compound & space group & system & theory & result \\
\hline
rhombohedral Sn$_2$SO$_3$ & R$\bar{3}$m & - & MACE-MPA-0 (machine-learned potential) & G$_H$ 33.89 GPa; Young's modulus (Voigt–Reuss–Hill average) 86.43 GPa; c$_{11}$ 105.6 GPa; c$_{12}$ 38.82 GPa; c$_{13}$ 38.66 GPa; c$_{33}$ 136.6 GPa \\
orthorhombic Ta$_2$TiVC$_4$ & Pmmm & (010)-plane biaxial strain: -1.6% & GGA-PBEsol & computed E$_{gap}$ 0.00 eV \\